Calculated properties

HSE06+D3(BJ) predicts that Nb2Pt2S7Br in Cm (close pair) (remark: doubtful: the average over energy may be far from the value at the Fermi level itself, and can even change the other way) has a density of states within about 0.4 eV of the Fermi energy of 0.256 states/eV per atom. BEEF-vdW gives the (001) surface of AgBS2 in C2/c (4.6 Å film) (remark: doubtful: it includes the strain energy of another functional's geometry) a surface energy σ of 0.2 J/m2. r2SCAN predicts that the (100) surface of BaZn2Bi2 in I4/mmm (10.0 Å film) has a mean nearest-neighbor separation of 2.864 angstrom, a geometric slab thickness excluding atomic radii of 7.790 angstrom and a minimum interatomic distance of 2.455 angstrom. r2SCAN gives a neutral Pt monovacancy (VPt) in tetragonal Pt-Cu-Zn compound Pt2CuZn in P4/mmm, no. 123 (32-atom cell) an average outward movement of the atoms coordinating the defect site of -0.052 angstrom and a greatest distance moved by any host atom of 0.072 angstrom.